First-principles data

Q: What does r2SCAN+rVV10 give for the reaction O-H* + Hf(OiPr)4 → O-Hf(OiPr)3* + iPrOH (Hf(OiPr)4 = tetraisopropoxohafnium) on amorphous WO3 with 4.1 OH/nm² (model of the native oxide on W) (A = 1.46 nm² per cell) (remark: one patch of a glass that a learned potential made; other bonds change too)?
A: The length of the new Hf-O bond in the product is 2.25 Å.

Task: estimate the r2SCAN+rVV10 result for the reaction O-Hf(NEtMe)3* + H2O → O-Hf(NEtMe)2(OH)* + HNEtMe (co-reactant's ligand exchange; following O-H* + Hf(NEtMe)4 → O-Hf(NEtMe)3* + HNEtMe; the grafted Hf is bonded to one O and two OH of the surface) on hydroxyl-terminated α-Al2O3(0001), 15.3 bridging OH per nm² (A = 1.37 nm² per surface cell).
Answer: length of the new Hf-O bond in the product 2.01 Å and length of the new H-O bond in the product 0.98 Å

Q: What does r2SCAN+rVV10 give for the reaction HfCpCl3 → Hf(C5H5)Cl2* + Cl* (HfCpCl3 = trichloro(cyclopentadienyl)hafnium) on amorphous TiO2 surface with an OH density of 4.1 nm⁻² (A = 1.46 nm² per cell) (remark: one patch of a glass that a learned potential made; the product is barely a minimum)?
A: The length of the new Hf-O bond in the product is 2.14 Å and the length of the new Cl-Ti bond in the product is 2.36 Å.

Task: estimate the r2SCAN+rVV10 result for the reaction HfCl4 → HfCl3* + Cl* (dissociative adsorption) on bare wurtzite ZnO(10-10) (1.34 nm² cell).
Answer: length of the new Hf-O bond in the product 2.02 Å and length of the new Cl-Zn bond in the product 2.30 Å

Q: What does r2SCAN+rVV10 give for the reaction O-H* + HfCp(OMe)3 → O-Hf(OMe)3* + CpH (HfCp(OMe)3 = (cyclopentadienyl)trimethoxohafnium) on a-MoO3 surface (4.1 OH nm⁻²) representing the native oxide of molybdenum (A = 1.46 nm² per cell) (remark: one patch of a glass that a learned potential made)?
A: The length of the new Hf-O bond in the product is 2.06 Å.

Q: What does r2SCAN+rVV10 give for the reaction O-Hf(C5H5)(NMe2)2* + HCOOH → O-Hf(C5H5)(NMe2)(O2CH)* + HNMe2 (co-reactant's ligand exchange; following O-H* + HfCp(NMe2)3 → O-Hf(C5H5)(NMe2)2* + HNMe2; the grafted Hf is bonded to one O of the surface) on low-cristobalite SiO2(101) with 4.9 single silanol groups per square nanometre (A = 1.63 nm² per surface cell)?
A: The length of the new Hf-O bond in the product is 2.00 Å.

Task: estimate the r2SCAN+rVV10 result for the reaction Hf(OtBu)4 → Hf(OtBu)3* + OtBu* (Hf(OtBu)4 = tetrakis(tert-butoxo)hafnium) on amorphous Ta2O5 surface with an OH density of 4.7 nm⁻² (A = 1.27 nm² per cell) (remark: one patch of a glass that a learned potential made; the slab has a lower form).
Answer: length of the new Hf-O bond in the product 2.32 Å and length of the new O-Ta bond in the product 1.88 Å

Q: What does r2SCAN+rVV10 give for the reaction O-H* + O-Hf(MeCp)2(OMe)* → (O)2Hf(MeCp)2* + MeOH (later ligand exchange; following O-H* + Hf(MeCp)2Me(OMe) → O-Hf(MeCp)2(OMe)* + CH4; the grafted Hf is bonded to one O of the surface) on hydroxylated monoclinic HfO2(-111), with 2.3 terminal OH and 2.3 bridging OH per nm² (1.31 nm² cell) (remark: other bonds change too)?
A: The length of the new Hf-O bond in the product is 2.07 Å.